Simulation summary

| crystal | symmetry | functional | vibrationally corrected r²SCAN volume at 300 K [Å³ per atom] |
|---|---|---|---|
| Hg3Ga2S6 | R3 | r²SCAN+rVV10, at 300 K with vibrations | 24.16 |